DFT results

* Cd4OS3 [Pmn21]: PBEsol ΔEf -0.71 eV/atom
* Mo3VSeTe7 [P3m1], As substituting for Te (site 6 of 7), 1 in 21: HSE06 (remark: doubtful: the moment doesn't fit the electron count, so bands are partly filled on this k-mesh) calculated HOMO-LUMO gap 0.000 eV, total magnetic moment per cell 3.5 Bohr magnetons, maximum spin magnetic moment on a single atom 1.570 Bohr magnetons